Simulation summary

* Ta5WMn4 (P4/mmm, tetragonal): SevenNet-l3i5 (machine-learned potential) (remark: without LO-TO splitting) highest phonon wavenumber at q = 0 (without LO–TO splitting) 235 cm⁻¹
* Ba2SrTi3O9 (Cm, monoclinic): rigid-ion Morse (force field) (remark: doubtful) V/N 12.6 A^3/atom